{"formula": "m-hafnia", "case": "W(Hf)–Zr(Hf), charge +2, atom: W with 7 O at 1.87 to 2.19 Å, part of the defect", "xc": "PBEsol ΔSCF on r2SCAN geometries", "remark": "such values missed their lab check, which had only other elements", "ΔEB(W 4f) relative to W_Hf (q = +2) [eV]": -0.02}